First-principles data

According to r²SCAN, Sc3Zr2In3 in P63/mcm has a net magnetic moment of 0.0 μB per atom.
At the r²SCAN level, Ta4Fe4Si7 in I4/mmm shows a net magnetic moment of 0.0 μB per atom.